Calculated properties

[LAK on r²SCAN geometries] amorphous phase of In-Ga-Zn-O with 3:1:2 cation stoichiometry, O atom (of a hydroxyl; neighbours Zn at 2.00 Å (which has 4 O), In at 2.10 Å (5 O), Zn at 2.47 Å (4 O); H at 0.978 Å; 0.98 Å from the defect) at interstitial H (charge -1; as a hydroxyl; nearest metals In at 2.4 Å, In at 2.5 Å, Ga at 2.6 Å, Zn at 2.7 Å and Zn at 2.8 Å) (remark: such values missed their lab check; a learned potential made the glass; metals trap two of the electrons, and in HSE06 such forms are almost never as stable as charge +1): quadrupole coupling C_Q of ¹⁷O = -5.56 MHz, field-gradient asymmetry η = 0.75
[r²SCAN with semicore states] amorphous phase of In-Ga-Zn-O with 1:3:2 cation stoichiometry, Zn atom (bonded to 4 O at 1.90 to 2.10 Å), quenched sample no. 3, free of defects (remark: such values missed their lab check; a learned potential made the glass): quadrupole coupling C_Q of ⁶⁷Zn = 14.4 MHz
[ωB97M(2)//PBE0-D3(BJ)] the gas-phase reaction SiH3(SiCl3) → SiH3 + SiCl3: bond dissociation enthalpy at 298 K = 326.7 kJ/mol
[r²SCAN+rVV10 on rev-vdW-DF2 geometries] clean copper (100) surface, ordered monolayer of the carboxylic acid C19H38O2 (R-COOH → RCOO* + ½ H2, R = octadecyl), surface density 4.51 molecules per nm², 2 in each cell (remark: not checked against measurements): reaction energy per molecule (from the uncoated surface and the gas, negative if favourable) = -2.65 eV, work function of the uncoated surface = 4.65 eV
[DFT (r2SCAN)] ZnO (zinc oxide) (P63mc, no. 186), copper interstitial at the I_2 intrinsic stacking fault on the (0001) plane, defect charge of +1: Bader charge of Cu (on the lowest site in the fault) = 0.59 e, distance from Cu to its nearest atom (on the lowest site in the fault) = 1.796 Å, Bader charge of Cu (far from the fault) = 0.58 e, distance from Cu to its nearest atom (far from the fault) = 1.788 Å
[r²SCAN molecular dynamics] (0001) face of graphite, one impact of a neutral 36 eV Ar atom, incident along the normal, aimed at a point 0.1 Å from the highest C atom, on a line that passes 0.10 Å from C at the top and 1.36 Å from C at the top, slab at 0 K, depths below the host's highest atom, negative above it (remark: one trajectory, not a mean): depth of the projectile (at 1 fs) = -3.42 Å, depth of the projectile (at 5.9 fs) = -2.77 Å, depth of the projectile (at 10.9 fs) = -2.12 Å, depth of the projectile (at 16.2 fs) = -1.48 Å, depth of the projectile (at 21.7 fs) = -0.99 Å, depth of the projectile (at 24.6 fs) = -0.82 Å
[ωB97M-V//ωB97X-D3(BJ)] gas-phase dissociation AlH3(thf)⁺ → AlH3 + THF⁺, thf: tetrahydrofuran (remark: not checked against measurements): dissociation energy at 0 K = 1.84 eV
[HISS] β-silicon nitride (P63/m, no. 176), rhodium dopant on a silicon site (Rh_{Si}), N↑ − N↓ equivalent to 0 μB at q = +1 and 1 μB at q = 0 (remark: such values missed their lab check): vertical emission energy if radiative (electron capture at charge +1) = 4.48 eV, vertical photoionization energy (electron release from charge 0) = 6.03 eV, vertical emission energy if radiative (hole capture at charge 0) = 0.59 eV, vertical photoionization energy (hole release from charge +1) = 2.14 eV
[ωB97M(2)//PBE0-D3(BJ)] the gas-phase reaction Cu(hfac)2 → Cu(CF3C(O)CHCO)(hfac) + CF3, hfac: hexafluoroacetylacetonate (remark: not checked against measurements): reaction enthalpy at 298 K = 270.5 kJ/mol
[rev-vdW-DF2 on r²SCAN+rVV10 geometries] one Mn atom on suspended single-layer 1H-MoTe2 with two vertically aligned Te vacancies, one per face (remark: not checked against measurements; a trap on the path costs more to leave; assumes that the spin changes freely; leaving the opening costs more): barrier to pass through the sheet from where it lands = 0.46 eV
[DFT (r2SCAN)] amorphous indium gallium oxide with an atomic In:Ga ratio of 1:5, O atom (bonded to 1 In and 2 Ga; 3.92 Å from the defect) at an O vacancy holding one H (charge +1; as H on metal; the missing O was bonded to 1 In and 3 Ga; nearest metals Ga at 2.0 Å, In at 2.3 Å, Ga at 2.4 Å, Ga at 2.9 Å and In at 3.6 Å) (remark: such values missed their lab check; a learned potential made the glass): quadrupole coupling C_Q of ¹⁷O = 6.47 MHz, field-gradient asymmetry η = 0.63
[DFT (r2SCAN)] amorphous Ga-Zn oxide (Ga:Zn = 1:1), O atom (neighbours Ga at 1.78 Å (which has 3 O), Ga at 1.82 Å (4 O); 2.78 Å from the defect) at an O vacancy holding two H (charge +1; as H2; the missing O was bonded to 2 Ga and 2 Zn; nearest metals Ga at 1.9 Å, Zn at 2.4 Å, Zn at 3.0 Å, Zn at 3.0 Å and Ga at 3.1 Å) (remark: a learned potential made the glass; this form is never the stable one in HSE06): net s spin on the atom (in its PAW sphere) = 0.005 electrons, net p spin on the atom (in its PAW sphere) = 0.046 electrons
[ωB97M-V//ωB97X-D3(BJ)] gaseous acac, name: the neutral radical of the acetylacetonato ligand (remark: not checked against measurements): vertical ionization energy = 9.77 eV, adiabatic ionization energy (the cation is rearranged) = 8.28 eV, vertical electron affinity = 2.45 eV, anion vertical detachment energy = 2.96 eV
[LAK on r²SCAN geometries] amorphous phase of In-Ga-Zn-O with 5:1:3 cation stoichiometry, In atom (bonded to 6 O; 3.97 Å from the defect) at an O vacancy holding one H (charge +1; as H on metal; the missing O was bonded to 1 Ga and 2 Zn; nearest metals Ga at 1.9 Å, Zn at 2.0 Å, Zn at 2.3 Å, In at 3.0 Å and Ga at 3.4 Å) (remark: such values missed their lab check, which had only other elements; a learned potential made the glass): quadrupole coupling C_Q of ¹¹⁵In = -138 MHz
[transition-state theory on HSE06-D3(BJ)//r²SCAN+rVV10] AlN(10-10) passivated with NH2 on Al and H on N, one on each top-layer atom, reaction N-H* + N-AlMeCl* → (N)2AlCl* + CH4 (later ligand exchange; following N-H* + AlMe2Cl → N-AlMeCl* + CH4; the grafted Al is bonded to one N and one NH2 of the surface), A = 0.93 nm² per surface cell (remark: r2SCAN+rVV10 missed its lab check on barriers; may be largely strain): log10 of the rate constant of crossing the barrier in s⁻¹ (100 °C) = -8.8, log10 of the rate constant of crossing the barrier in s⁻¹ (200 °C) = -4.2, log10 of the rate constant of crossing the barrier in s⁻¹ (300 °C) = -1.2, log10 of the rate constant of crossing the barrier in s⁻¹ (400 °C) = 0.9
[r²SCAN+rVV10//PBE0-D3(BJ)] gas-phase reaction Al(CH3)F2 → AlF + CH3F (remark: the same calculation in ωB97M-V missed its lab check on main-group barriers): activation enthalpy at 298 K (one step) = 420.5 kJ/mol
[r²SCAN+rVV10] reconstructed hydroxylated (0001) surface of hexagonal La2O3 with 10.0 of its OH groups per nm² replaced by bromine, surface area of 1.20 nm² per cell (remark: a rebuilt layer, which a real surface needn't reach): shift of the vacuum level from the unmodified surface (against the potential deep in the slab) = 2.34 eV
[ωB97M-V//ωB97X-D3(BJ)] F atom loss from gas-phase C2F3⁻ to give C2F2⁻, parent molecule: trifluorovinyl radical (remark: not checked against measurements): dissociation energy at 0 K = 5.04 eV
[rev-vdW-DF2] reaction Al(CH3CH(CH2)CH3)2(Cp)* → Al(CH3CH(CH2)CH3)(Cp)* + CH3CH(CH2)CH3* on Al-terminated θ-CuAl2(001) (remark: this method missed its lab check): activation barrier from the adsorbed reactant = 0.30 eV, energy of the transition state relative to the gas-phase reactant = -0.96 eV
[RPBE on r²SCAN+rVV10 geometries] single Au atom on free-standing graphene with a V4 pore formed by removing a C atom together with its three nearest neighbours, 6 rim atoms each capped by one H (remark: the same calculation in r2SCAN+rVV10 missed its lab check; the highest hop lies on one face, not in the crossing): energy relative to the free atom (at the transition state for passing through) = 0.64 eV, energy relative to an adatom on the pristine sheet (at the transition state for passing through) = 0.43 eV
[r²SCAN ΔSCF on r²SCAN+rVV10 geometries] bare W(110) surface, C atom (bonded to H, 2 C and Ru; C-C 1.41 to 1.43 Å, C-Ru 2.32 Å; one of 2 alike) of intact adsorbed Ru(EtCp)2, 0.88 nm⁻² coverage (remark: its lab check passed, but had no case like this; partly dissociated, with a bond stretched by over 18%): core-level C 1s binding energy (from the Fermi level, calibrated to one measured line) = 284.58 eV
[rev-vdW-DF2//r²SCAN+rVV10] bare Ru(0001), reaction Ru(PhEt)(Et-chd) → Ru(PhEt)* + Et-chd* (Ru(PhEt)(Et-chd) = (1-ethyl-1,4-cyclohexadiene)(ethylbenzene)ruthenium) at a full inhibitor layer of ethanol (bound by EtOH → C2H5O* + ½ H2; 5.7 per nm²), 1.57 nm² cell (remark: not checked against measurements; from a constrained structure, not a true saddle; the inhibitors move aside, over an unknown barrier): transition-state energy (relative to the separated reactants) = 4.75 eV, activation barrier (from the adsorbed state) = 5.41 eV, shift of the transition-state energy by the inhibitor (inhibited less uninhibited surface, each at its best site) = 6.41 eV
[DD-PBE0] interstitial O in amorphous In-Ga-Zn oxide (In:Ga:Zn = 3:1:1), at a site where it rests at charge 0 as a peroxide ion, with O bonded to In at 2.19 Å, In at 2.24 Å, and O bonded to Zn at 2.05 Å, In at 2.21 Å, In at 2.22 Å, Fermi level at the conduction band minimum, against ½O2 (remark: a learned potential made the glass; not checked against measurements, and a related check on crystals missed; one site in one model): formation energy (charge 0) = 0.99 eV, formation energy (charge -2) = -0.88 eV
[ωB97X-D3(BJ)] the product complex of the gas-phase ligand exchange TiI4 + Al(C2H5)3 → Ti(C2H5)I3 + Al(C2H5)2I, singlet: Al-I distance (bond that the reaction forms) = 2.62 Å, Al-I Mayer bond order (bond that the reaction forms) = 0.63
[DFT-PBEsol] Pd2Ga (Pnma, no. 62), relaxed using the r2SCAN functional, b the shortest axis and c the longest: product ρλ of resistivity and mean free path (constant mean free path, along a) = 21.8 ×10⁻¹⁶ Ω m², product ρλ of resistivity and mean free path (constant mean free path, along b) = 11.4 ×10⁻¹⁶ Ω m², product ρλ of resistivity and mean free path (constant mean free path, along c) = 10.7 ×10⁻¹⁶ Ω m², product ρλ of resistivity and mean free path (constant mean free path, from the conductivity's mean over directions) = 13.2 ×10⁻¹⁶ Ω m²
[ωB97X-D3(BJ)] post-reaction complex of the ligand exchange InCl3 + AlH3 → InHCl2 + AlH2Cl in the gas phase, S = 0: Al-Cl distance (bond that the reaction forms) = 2.10 Å, Al-Cl Mayer bond order (bond that the reaction forms) = 1.18
[transition-state theory on CCSD(T)//PBE0-D3(BJ)] the gas-phase reaction InMe2(OiPr) + NH3 → InMe2(NH2) + iPrOH (remark: not checked against measurements; the saddle lies below the separated products; the reactants first form a complex; the barrier from the reactants' complex may be much higher): log10 of the rate per molecule in s⁻¹ under 100 Pa of the co-reactant (200 °C) = 4.9, log10 of the rate per molecule in s⁻¹ under 100 Pa of the co-reactant (300 °C) = 4.4, log10 of the rate per molecule in s⁻¹ under 100 Pa of the co-reactant (400 °C) = 4.0
[DFT (r2SCAN)] amorphous indium gallium oxide with an atomic In:Ga ratio of 1:1, O atom (neighbours Ga at 1.82 Å (which has 4 O), In at 2.11 Å (6 O), In at 2.14 Å (5 O); 3.94 Å from the defect) at interstitial H (charge -1; as H on metal; nearest metals In at 1.8 Å, Ga at 2.3 Å, Ga at 2.9 Å, In at 3.0 Å and Ga at 3.2 Å) (remark: such values missed their lab check; a learned potential made the glass; usually not the lowest form at this charge): quadrupole coupling C_Q of ¹⁷O = 4.40 MHz, field-gradient asymmetry η = 0.02
[r²SCAN with HSE06 band edges] rhombohedral barium titanate, chromium interstitial (Cr_{i}) (remark: a lower state may be missing; the carriers may be the host's own; a charge may not be stable; a further charge may be stable): highest stable charge = 6 e
[DFT (r2SCAN)] amorphous indium zinc oxide with an atomic In:Zn ratio of 5:1, Zn atom (bonded to 4 O; 2.68 Å from the defect) at an O vacancy (charge +2; the missing O was bonded to 1 In and 2 Zn; nearest metals In at 2.4 Å, Zn at 2.4 Å, Zn at 2.7 Å, In at 3.6 Å and In at 3.7 Å) (remark: not checked against measurements; a learned potential made the glass; without the cell's charged background, about 0.2 eV higher per unit of positive charge; with the core hole its sign may differ): initial-state Zn 1s binding-energy shift (relative to its element's mean in the defect-free film) = 0.38 eV, initial-state Zn 1s binding-energy shift (relative to the same atom without the defect) = 0.47 eV
[HSE06 on r²SCAN+rVV10 geometries] AlN, layered hexagonal, buckling suppressed by constraint, La dopant on 16.7% of cation sites, in-plane cell vectors of the wurtzite phase's (0001) plane scaled by -2% biaxial strain, one special quasi-random Al40La8N48 cell (remark: not checked against measurements): energy relative to the wurtzite film = 474.8 meV per formula unit
[CCSD(T)//ωB97X-D3(BJ)] gas-phase dissociative ionization e⁻ + TiCpCl → TiCl⁺ + Cp + 2 e⁻ (remark: not checked against measurements): thermochemical threshold energy at 0 K = 11.89 eV